First-principles data

| crystal | space group | method | result |
|---|---|---|---|
| AsGe3S4Y8 | R-3m | r2SCAN | ε_2^inter(3 eV) 8.2; ε_2^inter(5 eV) 7.1 |
| Sc5Pd6Ga | Immm | r2SCAN | ε_2^inter(0.5 eV) 114; ε_2^inter(0.75 eV) 47; ε_2^inter(1 eV) 23; ε_2^inter(1.25 eV) 13; ε_2^inter(1.5 eV) 8.7; ε_2^inter(2 eV) 6.2 |
| SnTeSe3 | P63mc | r²SCAN+rVV10 | ε_2^inter(0.5 eV) 21; ε_2^inter(0.75 eV) 28; ε_2^inter(1 eV) 27; ε_2^inter(1.25 eV) 25; ε_2^inter(1.5 eV) 30; ε_2^inter(2 eV) 29 |
| NiRh2Ti2 | Cmc2_1 | r2SCAN | ε_2^inter(0.5 eV) 65; ε_2^inter(0.75 eV) 61; ε_2^inter(1 eV) 45; ε_2^inter(1.25 eV) 44; ε_2^inter(1.5 eV) 39; ε_2^inter(2 eV) 29 |
| Cu5La2Ni | Cmcm | r2SCAN | ε_2^inter(0.5 eV) 95; ε_2^inter(0.75 eV) 58; ε_2^inter(1 eV) 40; ε_2^inter(1.25 eV) 31; ε_2^inter(1.5 eV) 27; ε_2^inter(2 eV) 17 |
| ScZr2Sb | Cmcm | r2SCAN | ε_2^inter(0.5 eV) 51; ε_2^inter(0.75 eV) 42; ε_2^inter(1 eV) 30; ε_2^inter(1.25 eV) 24; ε_2^inter(1.5 eV) 21; ε_2^inter(2 eV) 14 |
| Mg6Au5Zn | Immm | r2SCAN | ε_2^inter(0.5 eV) 56; ε_2^inter(0.75 eV) 28; ε_2^inter(1 eV) 25; ε_2^inter(1.25 eV) 31; ε_2^inter(1.5 eV) 39; ε_2^inter(2 eV) 12 |
| IrRh | C2/m | r2SCAN | ε_2^inter(0.5 eV) 143; ε_2^inter(0.75 eV) 80; ε_2^inter(1 eV) 62; ε_2^inter(1.25 eV) 49; ε_2^inter(1.5 eV) 39; ε_2^inter(2 eV) 39 |
| Ga4NiSc5 | P4/mmm | r2SCAN | ε_2^inter(0.5 eV) 29; ε_2^inter(0.75 eV) 36; ε_2^inter(1 eV) 33; ε_2^inter(1.25 eV) 35; ε_2^inter(1.5 eV) 29; ε_2^inter(2 eV) 22 |
| LaScSe4Y2 | P2/m | r2SCAN | ε_2^inter(0.5 eV) 12; ε_2^inter(0.75 eV) 4.5; ε_2^inter(1 eV) 3.5; ε_2^inter(1.25 eV) 3.0; ε_2^inter(1.5 eV) 2.6; ε_2^inter(2 eV) 2.6 |
| Ag4S8Sb3 | R-3m | r2SCAN | ε_2^inter(0.5 eV) 12; ε_2^inter(0.75 eV) 2.6; ε_2^inter(1 eV) 1.5; ε_2^inter(1.25 eV) 1.2; ε_2^inter(1.5 eV) 2.6; ε_2^inter(2 eV) 4.1 |
| InPdRhZr | F-43m | r2SCAN | ε_2^inter(0.5 eV) 57; ε_2^inter(0.75 eV) 43; ε_2^inter(1 eV) 36; ε_2^inter(1.25 eV) 13; ε_2^inter(1.5 eV) 8.4; ε_2^inter(2 eV) 12 |
| Y4RuGe8 | Pmm2 | r2SCAN | ε_2^inter(0.5 eV) 78; ε_2^inter(0.75 eV) 53; ε_2^inter(1 eV) 36; ε_2^inter(1.25 eV) 23; ε_2^inter(1.5 eV) 17; ε_2^inter(2 eV) 14 |
| Sr2Ga3Si | P-6m2 | r2SCAN | ε_2^inter(0.5 eV) 23; ε_2^inter(0.75 eV) 18; ε_2^inter(1 eV) 16; ε_2^inter(1.25 eV) 9.7; ε_2^inter(1.5 eV) 8.6; ε_2^inter(2 eV) 8.9 |
| Se2Ta2Te | C2/m | r²SCAN+rVV10 | ε_2^inter(3 eV) 6.6; ε_2^inter(5 eV) 10 |
| BiTiZr2 | P4/mmm | r2SCAN | ε_2^inter(0.5 eV) 44; ε_2^inter(0.75 eV) 28; ε_2^inter(1 eV) 25; ε_2^inter(1.25 eV) 27; ε_2^inter(1.5 eV) 27; ε_2^inter(2 eV) 22 |
| AlNb6Te | Pm-3 | r2SCAN | ε_2^inter(3 eV) 24; ε_2^inter(5 eV) 10 |
| Ag6CaSn2 | P4/mmm | r2SCAN | ε_2^inter(0.5 eV) 33; ε_2^inter(0.75 eV) 33; ε_2^inter(1 eV) 34; ε_2^inter(1.25 eV) 26; ε_2^inter(1.5 eV) 17; ε_2^inter(2 eV) 14 |
| Pt2Zn2Zr | P2_1/m | r2SCAN | ε_2^inter(0.5 eV) 43; ε_2^inter(0.75 eV) 36; ε_2^inter(1 eV) 26; ε_2^inter(1.25 eV) 27; ε_2^inter(1.5 eV) 22; ε_2^inter(2 eV) 18 |
| BaY2Zn6 | P6/mmm | r2SCAN | ε_2^inter(3 eV) 8.6; ε_2^inter(5 eV) 6.0 |
| CaZn12 | I4/mmm | r2SCAN | ε_2^inter(0.5 eV) 111; ε_2^inter(0.75 eV) 75; ε_2^inter(1 eV) 51; ε_2^inter(1.25 eV) 36; ε_2^inter(1.5 eV) 37; ε_2^inter(2 eV) 34 |
| Ga8Mg3 | Immm | r2SCAN | ε_2^inter(3 eV) 21; ε_2^inter(5 eV) 3.9 |
| CrO4Sn | I-4m2 | r²SCAN+U | ε_2^inter(3 eV) 1.2; ε_2^inter(5 eV) 5.1 |
| At4Ba5Si | I4/m | r²SCAN+rVV10 | ε_2^inter(0.5 eV) 6.2; ε_2^inter(0.75 eV) 2.1; ε_2^inter(1 eV) 1.8; ε_2^inter(1.25 eV) 4.6; ε_2^inter(1.5 eV) 5.7; ε_2^inter(2 eV) 4.3 |
| Ga4Sc5 | C2/m | r2SCAN | ε_2^inter(0.5 eV) 52; ε_2^inter(0.75 eV) 50; ε_2^inter(1 eV) 47; ε_2^inter(1.25 eV) 28; ε_2^inter(1.5 eV) 19; ε_2^inter(2 eV) 12 |
| Ba2Ni5Si4 | C2/m | r2SCAN | ε_2^inter(3 eV) 8.1; ε_2^inter(5 eV) 6.8 |
| ScY2Zn3 | P-3m1 | r2SCAN | ε_2^inter(0.5 eV) 10; ε_2^inter(0.75 eV) 5.8; ε_2^inter(1 eV) 12; ε_2^inter(1.25 eV) 19; ε_2^inter(1.5 eV) 19; ε_2^inter(2 eV) 17 |
| B5Os3Sr2 | C2 | r2SCAN | ε_2^inter(3 eV) 12; ε_2^inter(5 eV) 9.8 |
| CrFe | P4/nmm | r2SCAN | ε_2^inter(3 eV) 22; ε_2^inter(5 eV) 8.8 |
| InIrMgRh | F-43m | r2SCAN | ε_2^inter(3 eV) 11; ε_2^inter(5 eV) 7.4 |
| BBa2Ir2Si2 | C2/m | r2SCAN | ε_2^inter(3 eV) 10; ε_2^inter(5 eV) 6.9 |
| B6Cr2V | P6/mmm | r2SCAN | ε_2^inter(3 eV) 13; ε_2^inter(5 eV) 8.8 |